First-principles data

Calculations on wurtzite-type GaN with calcium substituted on 16.7% and silicon on 16.7% of the cation sites (stress-free, one quasi-random Ga32Ca8Si8N48 cell, single domain) with hybrid DFT (HSE06) (remark: not checked against measurements; functionals disagree widely) yield a piezoelectric coefficient e33 of 0.53 C/m².
Calculations on Mg-doped polar orthorhombic HfO2 (Pca2₁) with Mg on 6.25% of cation sites and charge-compensating vacancies on 3.12% of O sites ((001) film at +2% biaxial strain, one quasi-random Hf30Mg2O62 cell, single domain, axis 1 the long one and 3 along the polarization as counted from fluorite) with DFT (LDA) (remark: not checked against measurements) yield a piezoelectric coefficient e33 of -1.43 C/m², a piezoelectric coefficient e31 of -1.49 C/m², a piezoelectric coefficient e32 of -1.20 C/m², a piezoelectric coefficient e15 of -0.20 C/m² and a piezoelectric coefficient e24 of 0.54 C/m².
Calculations on wurtzite Al0.67Sc0.33N with 2.08% Be on the cation sublattice and 2.08% O on the anion sublattice (stress-free, one quasi-random Al31Sc16BeN47O cell, single domain) with DFT (PBEsol) (remark: not checked against measurements) yield a piezoelectric coefficient e33 of 2.76 C/m², a piezoelectric coefficient e31 of -0.71 C/m², a piezoelectric coefficient e15 of -0.23 C/m² and an e31,f of -2.65 C/m².
Calculations on ZrO2 (polar orthorhombic, No. 29) doped with La and Ta on 6.25% and 6.25% of the cation sites respectively (stress-free, one quasi-random Zr28La2Ta2O64 cell, single domain, axis 1 the long one and 3 along the polarization as counted from fluorite) with r2SCAN+rVV10 (remark: not checked against measurements) yield a piezoelectric coefficient e33 of -1.92 C/m², a piezoelectric coefficient e31 of -1.96 C/m², a piezoelectric coefficient e32 of -1.88 C/m², a piezoelectric coefficient e15 of -0.27 C/m² and a piezoelectric coefficient e24 of 0.77 C/m².